| formula | case | method | remark | solution energy (taking up bixbyite Lu2O3 and giving off monoclinic HfO2) [eV per Lu] |
|---|---|---|---|---|
| unsupported 6-cation-layer (001) slab cleaved from ferroelectric o-HfO₂ (Pca21) | polar axis along c, 1×2 supercell (52 Å²) with 2 OH⁻ adsorbed on the positive surface and 2 H⁺ on the negative surface, 2 Lu substituting for Hf and 1 oxygen vacancy, dopants in the outermost cation layer of the positive polar surface | r²SCAN on r²SCAN+rVV10 geometries | not checked against measurements; includes a lasting rearrangement of the host | -0.057 |